Computed values

HSE06+D4 run on NaLi3Cu4O4 (sodium lithium copper oxide) [Imm2, No. 44] (remark: doubtful: it includes the strain energy of another functional's geometry) finished: alloy formation enthalpy from the I4/mmm parent compounds LiCuO and NaCuO = 54.19 meV/atom
DFT-PBEsol run on NaLiCu2O2 (sodium lithium copper oxide) [Immm, No. 71] (remark: doubtful: the cell and its end members may not have kept one structure) finished: alloy formation enthalpy from the I4/mmm parent compounds LiCuO and NaCuO = 46.28 meV/atom